Simulation summary

According to HSE06 hybrid DFT, a Si vacancy near the SiO2/Si(110) interface (8.6 Å into the Si from interface 1, at a site bonded to 4 Si) (remark: one site in one model; shallow levels aren't counted) has a stable charge state q for E_F = E_V (Si) of 1 e and a stable charge state with the Fermi level at the conduction band minimum of Si of -2 e.
According to ωB97M-V//ωB97X-D3(BJ), the reaction HfCl3(OSiH3)(g) → HfCl2(OSiH3)(g) + Cl(g) (remark: not checked against measurements) has a bond dissociation energy (BDE) at 0 K of 5.29 eV.
According to PBEsol + non-self-consistent spin-orbit coupling on rescaled r²SCAN geometries, a freestanding 3.08 nm thick membrane with (111) surface orientation, made of rhodium (Rh) (Fm-3m, #225) (14 atomic layers, 300 K, current along [1-21]) (remark: not checked against measurements; functionals differ widely on its moments) has a ballistic conductance normalised to width of 70.7 G₀/nm, a specific ballistic conductance G_b/A of 1.79 ×10¹⁵ S/m², a ballistic conductance per unit area normalised by its bulk value of 0.788 and a σ/σ_bulk (same constant τ) of 0.659.
According to PBEsol on r²SCAN geometries, vacancy-mediated migration of cobalt in tungsten disilicide (WSi2) (I4/mmm, #139) (on Si's site, paired with a vacancy of Si) (remark: the same calculation in r2SCAN missed its lab check; may not be converged with the cell's size; the lone guest isn't fully relaxed) has a Q at fixed vacancy concentration of 0.46 eV.
According to harmonic transition-state theory on r²SCAN+rVV10//rev-vdW-DF2, the reaction SiH* → H* + Si* on Si/Ti-terminated C54-TiSi2(131) (axes a < b < c) (remark: the same calculation in rev-vdW-DF2 missed its lab check on barriers) has a log10 k_fwd (s⁻¹) at 200 °C of 11.2, a log10 k_fwd (s⁻¹) at 300 °C of 11.6, a log10 k_fwd (s⁻¹) at 400 °C of 11.8 and a 300 °C reverse rate constant per site at unit coverages, log10(k/s⁻¹) of 11.1.
At the HSE06+rVV10 on r²SCAN+rVV10 geometries level, single Cr atom on suspended single-layer 1T-HfSe2 with one V_Se in the top face (remark: the same calculation in r2SCAN+rVV10 missed its lab check; may not be converged) shows an E_TS (through-sheet penetration, free atom = 0) of -0.97 eV and an energy at the top of the pass-through path measured from the adatom state on the pristine monolayer of 1.07 eV.
According to PBE0-D3(BJ)//ωB97X-D3(BJ), gaseous ZrF3(NH2) (name: amidotrifluorozirconium) (remark: not checked against measurements) has an ionisation energy (vertical) of 10.46 eV, an ionization energy (adiabatic) of 9.72 eV, an EA (adiabatic) of 0.20 eV and an anion VDE of 1.54 eV.
At the LAK on r²SCAN geometries level, SiGe:B (F-43m, N_B = 7.3×10²⁰ cm⁻³, 3.12% of Si sites) (ordered alloy, periodic array of neutral dopants, at the undoped r2SCAN lattice, no spin-orbit coupling) (remark: not checked against measurements) shows a no. of itinerant holes per dopant atom of 1.
At the r²SCAN + T-matrix and Boltzmann transport level, a Hf_{C} center in 4H-silicon carbide (P6_3mc, #186) (4H polytype, hexagonal (h) C site, neutral, Hf relaxed off the site, like an interstitial beside a vacancy, 1e20 defects/cm³) (remark: this method missed its lab check) shows an avg. phonon-defect relaxation rate 1/τ_def (f = 2 THz) of 11 ns⁻¹, an avg. phonon-defect relaxation rate 1/τ_def (f = 3 THz) of 790 ns⁻¹, an avg. phonon-defect relaxation rate 1/τ_def (f = 4 THz) of 230 ns⁻¹, an avg. phonon-defect relaxation rate 1/τ_def (f = 6 THz) of 130 ns⁻¹, an avg. phonon-defect relaxation rate 1/τ_def (f = 8 THz) of 250 ns⁻¹ and an avg. phonon-defect relaxation rate 1/τ_def (f = 12 THz) of 190 ns⁻¹.
According to r2SCAN meta-GGA, a Zn atom (bonded to 4 O; 3.32 Å from the defect) at an O vacancy holding one H (charge +1; as H on metal; the missing O was bonded to 1 In and 3 Zn; nearest metals Zn at 1.9 Å, Zn at 2.0 Å, In at 2.0 Å, Zn at 2.8 Å and Zn at 3.3 Å) in amorphous InGaZnO4 (remark: not checked against measurements; a learned potential made the glass; includes a lasting rearrangement of the glass; without the cell's charged background, about 0.2 eV higher per unit of positive charge; with the core hole its sign may differ) has an initial-state Zn 1s core-level binding energy shift relative to the Zn average in the defect-free film of -0.01 eV and an initial-state zinc 1s core-electron binding energy minus that of the same atom without the defect of -0.03 eV.
According to ωB97X-D3(BJ), the transition state of the gas-phase abstraction Si(CH3)3(N(CH3)2) + H → Si(CH2)(CH3)2(N(CH3)2) + H2 (doublet path) has an absolute value of the imaginary frequency of 1439 1/cm, a Hirshfeld group charge Q of the atoms originating from the first reactant of 0.03 e and an α minus β electron population on the first reactant's atoms of 0.60.
At the r2SCAN meta-GGA level, a free-standing 1.07 nm thick (0001) film of Ru (P63/mmc) (5 atomic layers, 300 K, current along [1-100]) (remark: not checked against measurements) shows a ballistic conductance per width G/W at -0.2 eV relative to the Fermi level of 22.0 G₀/nm, a ballistic conductance per width G/W at -0.1 eV relative to the Fermi level of 23.3 G₀/nm, a ballistic conductance per width G/W at +0.1 eV relative to the Fermi level of 24.8 G₀/nm and a ballistic conductance per width G/W at +0.2 eV relative to the Fermi level of 24.6 G₀/nm.
According to r2SCAN meta-GGA, the nitrogen-on-oxygen substitutional defect in amorphous indium-gallium-zinc oxide (In:Ga:Zn molar ratio of 1:1:4) (at an O site originally bonded to Ga at 1.84 Å, Ga at 1.88 Å, Zn at 2.02 Å, Zn at 2.25 Å, Fermi level at the conduction band minimum, against ½N2 and ½O2) (remark: a learned potential made the glass; not checked against measurements, and a related check on crystals missed; a single hole may be bound too weakly; one site in one model) has a defect formation energy E^f[X^q] for q = 0 of 4.54 eV.
According to HSE06-D3(BJ)//r²SCAN+rVV10, the etch step *AlF + HF(g) → *AlF-F + H (on 1 N) (HF splitting its H-F bond) on (10-10) face of AlN with one F adsorbed on each topmost Al site and one H on each topmost N site (0.93 nm² cell) has a theoretical band gap of the thin slab before the reaction step, including surface states of 6.05 eV, a highest occupied level of the slab relative to the vacuum level before reaction of -9.18 eV, a lowest unoccupied level of the slab relative to the vacuum level before reaction of -3.14 eV and a theoretical E_g of the thin slab with adsorbed products, surface states included of 6.04 eV.
At the RPBE level, the (20-21) twin–matrix interface in WC-type WC (remark: not checked against measurements) shows an excess energy of the grain boundary per unit area of 2.501 J m⁻².
At the ωB97X-D3(BJ) level, the SiBr4 + SiH2Cl2 → SiBr3Cl + SiH2BrCl TS (ligand exchange, gas phase) (singlet path) shows an interatomic distance R(Si-Br) of the incipient bond of 2.42 angstrom and a Mayer bond index for the forming Si-Br bond of 0.69.
At the r²SCAN with semicore states level, an O atom (bonded to 2 In and 1 Zn at 1.94 to 2.11 Å) in amorphous In-Ga-Zn oxide (In:Ga:Zn = 2:1:1) (defect-free, quenched sample 4) (remark: such values missed their lab check; a learned potential made the glass) shows a ¹⁷O quadrupole coupling constant (C_Q) of -5.38 MHz.
At the ωB97M-V//ωB97X-D3(BJ) level, the gas-phase dissociation GaMe(OEt)⁻ → GaMe + OEt⁻ (remark: not checked against measurements) shows a reaction energy for dissociation at 0 K of 2.12 eV.
According to PBEsol ΔSCF on r²SCAN+rVV10 geometries, a C atom (bonded to 3 H and C; one of 2 alike) of intact adsorbed ZnEt2 on bare Al(111) (coverage 0.91 per nm²) (remark: not checked against measurements; at best metastable, as a reacted form is lower) has a shift in carbon 1s binding energy from that of C bonded to 3 H and C in diethylzinc (DEZ) vapor, once the pre-adsorption surface work function is added of -1.78 eV.
According to HSE06 on r²SCAN geometries, an O atom (of a hydroxyl; neighbours Ga at 1.93 Å (which has 4 O), Zn at 2.05 Å (4 O), In at 2.24 Å (6 O); H at 0.980 Å; 0.98 Å from the defect) at interstitial H (charge +1; as a hydroxyl; nearest metals Ga at 2.4 Å, Zn at 2.6 Å, In at 2.7 Å, Ga at 2.8 Å and In at 2.9 Å) in amorphous mixed oxide of indium, gallium and zinc in the atomic proportions 2:2:1 (remark: such values missed their lab check; a learned potential made the glass) has a ¹⁷O quadrupole coupling constant (C_Q) of -5.00 MHz and a quadrupolar asymmetry parameter η_Q of 0.33.
According to r²SCAN+rVV10//rev-vdW-DF2, a layer of CH2CHCH2 adsorbed on the nickel/silicon-terminated (010) face of NiSi (indexed with b < a < c) (1.16 nm² cell) (remark: not checked against measurements; the surface itself rearranges) has an E_form per adsorbate (mean, 1.7 nm⁻², reference states CH4(g), H2(g)) of 1.62 eV.
At the HSE06 on r²SCAN+rVV10 geometries level, an unsupported 2-cation-layer ZrO2 (001) slab cleaved from the monoclinic P21/c phase (with 2 × (O replaced by 2 F) on each face per 27 Å² cell) (remark: not checked against measurements; the k-mesh can miss a band edge) shows a VBM depth below the mean vacuum level of the two faces of 10.77 eV, an E_vac − E_CBM averaged over both faces of 4.57 eV and a theoretical band-gap energy (counting any surface states) of 6.20 eV.
According to RPBE-D3//r²SCAN+rVV10, SiCl4 adsorption on clean P4_2/mnm SnO2(110) (coverage 0.78 per nm², reacted: split into SiCl3 (on O and Sn) and Cl (on Sn), 1 Si-Cl bond opened) (remark: not checked against measurements; depends on the slab's thickness; other products may be lower) has a reactive adsorption energy from the gas (negative if exothermic) of -2.19 eV.
According to r²SCAN-D4/SMD//B3LYP-D4, OH⁻ attack on a Si(OH)3-OSiF3 cluster representing SiO2 with Si–O bond rupture in aqueous medium (3 further explicit waters, etchant at 1 mol/L, associative path) (remark: this method missed its lab check; the change with temperature is unreliable) has a base-10 logarithm of the per-bond Eyring rate in s⁻¹ at 80 °C and an etchant concentration of 1 mol L⁻¹ of 5.1.
According to r²SCAN+rVV10, a free-standing (011) slab of polar orthorhombic (Pca21) HfO2 with 8 cation layers (polar axis c, at +3% biaxial strain, with 1 × (OH⁻ added on the positive face and H⁺ added on the negative face) per 39 Å² cell) (remark: not checked against measurements) has a surface energy per unit area (mean of both faces, relative to the equally strained crystal and free H2O at 0 K) of 1.49 J m⁻², an energy relative to the bulk monoclinic (P21/c) phase without strain and free H2O at 0 K of 571.0 meV per cation and a total energy of the uncleaved crystal at matching strain relative to that of undeformed monoclinic bulk (space group P21/c) of 113.9 meV per cation.
According to LAK + Boltzmann transport with a constant mean free path, SrMg2Pd (Cmcm, #63) (r2SCAN structure, axes a < c < b) (remark: the same calculation in r2SCAN missed its lab check; a component's sign depends on the scattering that is assumed; so anisotropic that a polycrystal's value can lie far from the mean) has an initial slope dρ_H/dB of the ordinary Hall resistivity for B ∥ a at 295 K (negative if electron-like) of -0.739 ×10⁻¹⁰ m³/C, an initial slope dρ_H/dB of the ordinary Hall resistivity for B ∥ b at 295 K (negative if electron-like) of -3.18 ×10⁻¹⁰ m³/C, an ordinary part of the weak-field Hall coefficient at 295 K for H//c (R_H < 0 if electron-like) of 0.232 ×10⁻¹⁰ m³/C and a direction-averaged ordinary low-field Hall coefficient R_H at 295 K (negative for electrons) of -1.23 ×10⁻¹⁰ m³/C.
According to PBEsol ΔSCF on r²SCAN+rVV10 geometries, a Si atom (in C4H12NSi; bonded to 2 H and N, and to O of the surface) of the adsorbed product of the step O-H* + SiH2(NHtBu)2 → O-SiH2(NHtBu)* + tBuNH2 on am-SiO2 with a surface OH concentration of 4.1 per nm² (coverage 0.69 per nm²) (remark: not checked against measurements; one small patch, and a learned potential made the glass; the surface is metastable, as it has a lower form; the product may have lower forms) has a core-level Si 2p3/2 binding-energy shift (relative to Si bonded to 2 H and 2 N in gaseous SiH2(NHtBu)2) of 1.13 eV.
At the HSE06 hybrid DFT level, an O vacancy near the interface of amorphous SiO2 on amorphous InGaZnO4 (model 2) (5.7 Å into the amorphous SiO2 from interface 2) (remark: one site in one model; one charge is only metastable; this method missed its lab check) shows an ε(+2/+1) − E_VBM, a-InGaZnO4 of 2.80 eV.
At the harmonic transition-state theory on rev-vdW-DF2 level, CH3C(CH3)NC(CH3)N* → CH3C(CH3)N* + CH3CN* on Co/Si-terminated CoSi(100) (remark: this method missed its lab check on barriers) shows a log10 k_fwd (s⁻¹) at 200 °C of 6.6, a log10 k_fwd (s⁻¹) at 300 °C of 7.6, a log10 k_fwd (s⁻¹) at 400 °C of 8.4 and a 300 °C reverse rate constant per site at unit coverages, log10(k/s⁻¹) of 2.8.
At the binary-encounter-Bethe (BEB) theory on Hartree-Fock orbitals with an ωB97M-V threshold level, gaseous GeCpCl3 (name: trichloro(cyclopentadienyl)germane) (remark: not checked against measurements) shows a 70 eV total electron ionisation (EI) cross-section of 21.9 Å², a 100 eV total electron ionisation (EI) cross-section of 21.2 Å², a 200 eV total electron ionisation (EI) cross-section of 16.6 Å², a 500 eV total electron ionisation (EI) cross-section of 9.59 Å² and a 1000 eV total electron ionisation (EI) cross-section of 5.78 Å².
At the HSE06-D3//r²SCAN+rVV10 level, OH adsorbed on β-Si3N4(0001) with 6.0 OH and 6.0 NH per nm² (coverage 0.67 per nm², reacted: OH2 (with H from the surface, unbound)) (remark: not checked against measurements; the surface is metastable, as it has a lower form; other products may be lower) shows a reactive adsorption energy from the gas (negative if exothermic) of -0.51 eV.
At the r²SCAN+rVV10 level, the reaction Si-F + H2 → Si-H + HF of one molecule with one Si-F bond in amorphous fluorinated silicon oxide (SiOF) with 7 at.% fluorine (simulation cell Si36F8O68) (at one 1.59 Å bond picked for a low transition state, with the attacked Si bonded to F at 1.59, O at 1.60, O at 1.60 and O at 1.62 Å, and the leaving F to 1 Si, with the molecule beside it, before it reacts) (remark: the glass is a bond-switching model) shows a QTAIM charge of the attacked Si center of 3.28 e, a q_Bader(leaving F) of -0.85 e, a Bader charge of the molecule-derived attacking H of 0.01 e and a Bader charge on the transferred H atom of -0.01 e.